formula, symmetry, functional, result
HfPd4Sb4Zr2, Pm, r2SCAN, E_form -0.7 eV/atom
Ca2AgZn4Si3, P-4m2, r2SCAN, mean Bader charge on calcium atoms 1.40 e; mean Bader charge on silver atoms -0.47 e; mean Bader charge on zinc atoms -0.03 e; mean Bader charge on silicon atoms -0.74 e